First-principles data

Compound  System  Theory  Remark  Binding energy to the wall (positive if they attract) [eV]  Size of its energy difference between the two domains [eV]
co-substituted Mg_Al–O_N pair at the 180° (21-30) DW in wurtzite-phase AlN  IDB*-type boundary kinked every 2½ cells, advancing by displacement of its kinks, defect in the 0 charge state occupying (0.333, 0.667, 0) and (-0.333, 0.333, 0) of the non-polar parent structure's cell, 82 Å² of wall per defect  r2SCAN on r2SCAN+rVV10 geometries  not checked against measurements  0.162  0.000
Fe in place of Ga at the 180° domain wall on (10-10) in wurtzite GaN  the zigzag inversion boundary IDB*, charge 0, one defect per 99 Å² of wall  PBEsol on r2SCAN+rVV10 geometries  not checked against measurements  0.076  0.000